Computed values

(10-10)-oriented BiRuSbO6 surface in P-31c, half a layer of Bi2O4 termination above RuSb / DFT-r2SCAN / surface formation energy: 0.97 J/m^2
(001)-oriented WOF3 surface in P2_12_12_1, half a layer of F termination above W, OF, OF, W, 4 F and W / r2SCAN+U / surface formation energy: 0.42 J/m^2
(100)-oriented PdSi2 surface in Cmce, half a layer of Si termination above Pd / DFT-r2SCAN / surface formation energy: 1.10 J/m^2
(001)-oriented Sn2Te5 surface in C2/m, half a layer of Te termination above Te and Sn / r2SCAN+rVV10 / surface formation energy: 0.28 J/m^2
NaSm3SiS7 in P63, (11-20) surface, ending in half a plane of Na2Si2S2 over 2 S / DFT-r2SCAN / surface formation energy: 0.80 J/m^2
(10-10)-oriented CrTi3S6 surface in R-3, CrTi3S6 termination above CrTi3S6 / DFT-r2SCAN / surface formation energy: 0.83 J/m^2
(20-1)-oriented SrP3 surface in C2/m, Sr termination above Sr and 6 P / DFT-r2SCAN / surface formation energy: 0.55 J/m^2
BaSnSb2 in I4/mcm, (110) surface, ending in half a plane of Ba over Sb / r2SCAN+rVV10 / surface formation energy: 0.60 J/m^2
(100)-oriented Ag2HgSnSe2S2 surface in C2, Ag termination above Se / r2SCAN+rVV10 / surface formation energy: 0.35 J/m^2
(12-1)-oriented Y2Co3Si5 surface in C2/c, Y2Co3Si5 termination above Y2Co3Si5 / DFT-r2SCAN / surface formation energy: 1.80 J/m^2
(110)-oriented L21 Cu2MnAl surface, Cu2MnAl termination above Cu2MnAl / DFT-r2SCAN / surface formation energy: 1.58 J/m^2
(10-10)-oriented TiPtAl surface in P6_3/mmc, PtAl termination above 2 Ti / DFT-r2SCAN / surface formation energy: 2.25 J/m^2